According to ωB97X-D3(BJ), gaseous ZrF4(PH3)⁻ (doublet, in loosely held pieces, anion of: tetrafluoro(phosphine)zirconium) has a Hirshfeld charge on the Zr atom of 0.49 e, a Hirshfeld charge on each F atom of -0.35 e, a Hirshfeld spin population on the Zr atom of 0.91 and a Hirshfeld spin population on each F atom of 0.02.